{"compound": "Ni vacancy on Ni/Si-terminated fluorite NiSi2(331)", "system": "ideal cut, lowest-energy termination", "method": "PBEsol + transition-state theory with r2SCAN vibrations", "remark": "the same calculation in r2SCAN missed its lab check on pure metals' adatoms; its lowest form is Si vacancy plus Si on Ni's site; which defect holds an off-stoichiometry is unsure; a lower path may exist; this ideal face wouldn't be stable in equilibrium", "log10 of the surface mass-transport diffusivity δD in cm³/s at 100 °C (along [-110], stoichiometric crystal)": -31.5, "log10 of the surface mass-transport diffusivity δD in cm³/s at 300 °C (along [-110], stoichiometric crystal)": -23.8, "log10 of the surface mass-transport diffusivity δD in cm³/s at 400 °C (along [-110], stoichiometric crystal)": -21.6}
{"compound": "vacant Si site on the Si-terminated (011) facet of IrSi (structure type MnP)", "system": "ideal cut, lowest-energy termination", "method": "PBEsol + transition-state theory with r2SCAN vibrations", "remark": "the same calculation in r2SCAN missed its lab check on pure metals' adatoms; the perfect crystal would probably distort at 0 K; the crystal distorts easily, so it may depend on the cell; may not be converged with the cell's size", "log10 of the surface mass-transport diffusivity δD in cm³/s at 100 °C (across [100], stoichiometric crystal)": -47.4, "log10 of the surface mass-transport diffusivity δD in cm³/s at 300 °C (across [100], stoichiometric crystal)": -34.2, "log10 of the surface mass-transport diffusivity δD in cm³/s at 400 °C (across [100], stoichiometric crystal)": -30.5}